Calculated properties

| Formula | Space group | Method | Result |
|---|---|---|---|
| SrAg2 | Imma | r²SCAN | averaged Sr self-IFC 52 N/m; averaged Ag self-IFC 54 N/m |
| AgBiO2 | P21/m | r2SCAN+rVV10 | averaged Ag self-IFC 131 N/m; averaged Bi self-IFC 222 N/m; averaged O self-IFC 153 N/m |
| SiSeS | Cmmm | r2SCAN+rVV10 | averaged Si self-IFC 283 N/m; averaged Se self-IFC 144 N/m; averaged S self-IFC 186 N/m |
| orthorhombic perovskite scandium chromite | - | r2SCAN+U | averaged Sc self-IFC 220 N/m; averaged Cr self-IFC 395 N/m; averaged O self-IFC 224 N/m |